SrY₂O₄ (001) deposited on InGaP₂ (100) [zincblende (110)] / r2SCAN+rVV10 with HSE06 band edges / valence band step from the substrate to the film -2.55 eV / conduction band step from the substrate to the film 0.97 eV
largely disordered Ru₃Pb gate electrode on Al₂O₃, with 4.5 O/nm² at the interface / r²SCAN (remark: a learned potential made the glass; this method failed its lab check) / effective gate work function φm,eff 5.441 eV
Zr₃GeO₈ (103) grown on Fe (110) / r2SCAN+rVV10 (remark: this method missed its lab check) / optical dielectric constant of the film along the surface normal 4.69
Nb₀.₈Ta₀.₂O₂.₁₄N₀.₂₄ on top of Si / dielectric-dependent PBE0 (remark: a learned potential made the glass; this method failed its lab check) / calculated forbidden gap width of the dielectric 4.422 eV
Pm-3m LuMg(100) on Pnna GeAsSe(001) / r2SCAN+rVV10 (remark: this method failed a lab check: work of separation) / work of separation 3.80 J m-2
In0.0625Ga0.9375P0.125Sb0.875/GaSb on GaSb(110) / HSE06 + spin-orbit coupling / conduction band step from the first layer to the second layer 0.202 eV / valence band step from the second layer to the first layer -0.020 eV / calculated Eg(first layer) 0.411 eV / calculated Eg(second layer) 0.593 eV
VPt₂/GaN (0001) metal-semiconductor junction / r²SCAN / specific interface energy γi 1.64 J m-2
junction between Sr₀.₅Pb₀.₅Hf₀.₂₅Ge₀.₇₅O₃ and YAl₀.₇₅In₀.₂₅O₃, strained to Sr₀.₅Pb₀.₅Hf₀.₂₅Ge₀.₇₅O₃ (001) / a dielectric-dependent hybrid + spin-orbit coupling (remark: this method failed a lab check: barrier for electrons) / conduction band step from the first layer to the second layer 2.483 eV